Simulation summary

crystal, symmetry, functional, volume [A^3/atom]
RaSr2Po3, P-3m1, r2SCAN+rVV10, 42.7